compound, space group, system, functional, remark, result
Ti3Cr2Ge3, P63/mcm, -, r2SCAN+rVV10, -, atomic volume 14.9 Å³/atom
CaAg2Bi2, P4/nmm, -, r2SCAN meta-GGA, -, density ρ 8.12 g cm⁻³; ΔE vs. competing phases 122 meV atom⁻¹; E_coh per atom 2.74 eV atom⁻¹; D(E_F) 0.24 per eV per atom
Hf3Te4, P63/m, -, r2SCAN+rVV10, -, density ρ 8.63 g cm⁻³; ΔE vs. competing phases 15 meV atom⁻¹; E_coh per atom 5.17 eV atom⁻¹; D(E_F) 0.33 per eV per atom
Cd3BeSe4, P-43m, -, DD-r2SCANH with spin-orbit coupling, -, excess of the smallest direct bandgap over the fundamental bandgap at the DD-r2SCANH level 0.00 eV
pyrochlore Ce2Nd2O7, -, (110) slab, r2SCAN meta-GGA, -, γ_surf 0.94 J/m^2
BaSr15Ge16O48, Fm-3m, -, r2SCANh, -, formation energy per atom -2.44 eV atom⁻¹
YWN3, C2/c, -, r2SCAN meta-GGA, -, ε_static (point-charge screening) 14.9
GdCo3Ga2, P6/mmm, (30-31) surface, r2SCAN meta-GGA, -, γ_surf 1.52 J/m^2
TiVCu, P4/nmm, (102) surface, r2SCAN meta-GGA, -, workfunction 3.88 eV
LaZrSbO6, P312, -, HSE06 hybrid DFT, -, calculated minimum vertical gap between the valence and conduction bands 5.06 eV; calculated band gap including spin-orbit coupling 5.05 eV
CuMg2InS4, I-42m, -, r2SCAN meta-GGA, -, calculated band gap 1.53 eV
Ge2As2Se5, P-3m1, Sn incorporated on the As sublattice (Sn_As), "r2SCAN+rVV10, against HSE06's band edges", -, donor transition level below the conduction band minimum 0.47 eV; acceptor charge transition level referenced to the VBM 0.27 eV; deepest defect level measured from the nearest band edge 0.27 eV
Nb5V2, I4/mmm, (107) slab, DFT (PBEsol), -, workfunction 4.63 eV
YMoB4, Pbam, (211) slab, the study of adsorption in HSE06+D4 (starting from r2SCAN+rVV10's structures), -, hydrogen adsorption energy E_ads at the HSE06-D4 level -1.63 eV
Th2CN, P4/mmm, (001) slab, r2SCAN meta-GGA, -, γ_surf 0.98 J/m^2
Ga3O3(PO4), R3m, (11-23) slab, r2SCAN meta-GGA, may be polar, γ_surf 1.41 J/m^2